Calculated properties

PET-MAD-S 1.6+D3(BJ) (machine-learned potential) run on FrK2AgAu2Bi2 [#12] finished: volume = 33.3 Å³ per atom
PET-OMat-S (machine-learned potential) run on MgPb3S4 [#12], under biaxial strain of +2% in the (001) plane finished: volume = 25.5 Å³ per atom